First-principles data

Calculations on a sheet of SnPS3 (R-3) (2-layer slab) with r2SCAN+rVV10 yield a hole effective mass m_h* harmonically averaged over directions of 0.517 m₀.